With rigid-ion Morse (force field), we obtain for Ba2TiSnO6 (P4/mmm, tetragonal) (-2.4% [001] uniaxial strain) a strain-induced change in total energy of 4.613 meV per atom and a σ (uniaxial, tension positive) of -4.709 GPa. With PET-OMat-S (machine-learned potential), we obtain for AgIn (P-6m2) (+4.5% biaxial strain in the (0001) plane) a strain-induced change in total energy of 19.53 meV per atom and a mean biaxial stress (tension positive) of 1.270 GPa.